| Crystal | Space group | Case | Method | Calculated largest energy gap near the Fermi level [eV] | Calculated E_gap (HOMO-LUMO) [eV] |
|---|---|---|---|---|---|
| Tl₂ZrBr₆ | R-3, no. 148 | Sc-on-Zr substitution, 1/4 substitution | DFT (LDA) | 2.362 | 0.000 |